Calculated properties

Calculations on a (331)-oriented WNb3 surface (#225) with DFT (r2SCAN) yield a surface energy of 2.68 J/m².